r2SCAN meta-GGA predicts that MnAl9Si2 (space group P-3m1) has a ΔE<sub>f</sub> of 0.04 eV per atom.